First-principles data

[r2SCAN] Ni3Mo8N12 (C2/m, No. 12) (remark: the magnetic order is undecided): largest atomic magnetic moment = 1.39 μ_B, magnetization = 0.10 T, modulus of the electron spin polarization P(E_F) = 77 %, energy of the lowest non-ferromagnetic order relative to the ferromagnetic state = -88 meV per magnetic atom
[r2SCAN+rVV10] In3NbS6 (C2/m, No. 12): largest atomic magnetic moment = 0.83 μ_B, magnetization = 0.00 T, modulus of the electron spin polarization P(E_F) = 0.00 %, energy of the lowest non-ferromagnetic order relative to the ferromagnetic state = -38 meV per magnetic atom
[r2SCAN] Y4MnFe3O12 (P21/c): largest atomic magnetic moment = 3.79 μ_B, magnetization = 0.00 T, energy of the lowest non-ferromagnetic order relative to the ferromagnetic state = -169 meV per magnetic atom
[r2SCAN+U] Ho3CrO6 (R-3, No. 148) (remark: 4f moments left out; the magnetic order is undecided): largest atomic magnetic moment = 2.51 μ_B, magnetization = 0.26 T, energy of the lowest non-ferromagnetic order relative to the ferromagnetic state = 0.0 meV per magnetic atom
[r2SCAN+U] NiAsO3 (R-3, No. 148): largest atomic magnetic moment = 1.71 μ_B, magnetization = 0.45 T, energy of the lowest non-ferromagnetic order relative to the ferromagnetic state = 2 meV per magnetic atom
[r2SCAN] Cs2AgCu2Fe2TaSe8 (P2): largest atomic magnetic moment = 3.47 μ_B, magnetization = 0.00 T, energy of the lowest non-ferromagnetic order relative to the ferromagnetic state = -367 meV per magnetic atom
[r2SCAN+U] LaMoO3 (R-3c): largest atomic magnetic moment = 1.64 μ_B, magnetization = 0.00 T, energy of the lowest non-ferromagnetic order relative to the ferromagnetic state = -102 meV per magnetic atom
[r2SCAN] Ba4LaTi5H6O9 (R3m, No. 160): largest atomic magnetic moment = 0.73 μ_B, magnetization = 0.04 T, modulus of the electron spin polarization P(E_F) = 97 %, energy of the lowest non-ferromagnetic order relative to the ferromagnetic state = -20 meV per magnetic atom
[PBEsol] Y6Co13Cu5 (R-3m, No. 166) (remark: the magnetic order is undecided): largest atomic magnetic moment = 1.17 μ_B, magnetization = 0.43 T, modulus of the electron spin polarization P(E_F) = 47 %, energy of the lowest non-ferromagnetic order relative to the ferromagnetic state = 4 meV per magnetic atom
[r2SCAN] D019 TiCo3 (P63/mmc): largest atomic magnetic moment = 1.44 μ_B, magnetization = 0.80 T, modulus of the electron spin polarization P(E_F) = 80 %
[r2SCAN+rVV10] CuMnVSe4 (P4122, No. 91): largest atomic magnetic moment = 3.53 μ_B, magnetization = 0.42 T, modulus of the electron spin polarization P(E_F) = 95 %, energy of the lowest non-ferromagnetic order relative to the ferromagnetic state = 35 meV per magnetic atom
[r2SCAN] Y2CoTi2N5 (Cmcm, No. 63): largest atomic magnetic moment = 1.58 μ_B, magnetization = 0.00 T, modulus of the electron spin polarization P(E_F) = 0.00 %, energy of the lowest non-ferromagnetic order relative to the ferromagnetic state = -15 meV per magnetic atom